crystal & symmetry & system & method & remark & result \\
\hline
willemite-type zinc germanate & - & substitutional In impurity at the Zn site ($\mathrm{In_{Zn}}$) (site 1 of 2), 1 in 12 & PBEsol & doubtful & substitution energy 1.10 eV \\
A15 V$_{3}$Ir & #223 & substitutional W impurity at the Ir site ($\mathrm{W_{Ir}}$), 1 in 8 & PBEsol & - & average DOS within approximately ±0.4 eV of the Fermi level 0.789 states/eV per atom \\
Li2PdI6 & P-31m & sheet, 2 layers & HSE06+D3 & - & average nearest-neighbor distance 2.729 Å; vertical distance between the top and bottom atoms 10.19 Å; mean spacing of neighbouring layers 7.038 Å \\
Sb2S3 & P21/m & sheet, 3 layers & r2SCAN+D3(BJ) & - & average nearest-neighbor distance 2.521 Å; vertical distance between the top and bottom atoms 14.09 Å; mean spacing of neighbouring layers 5.539 Å \\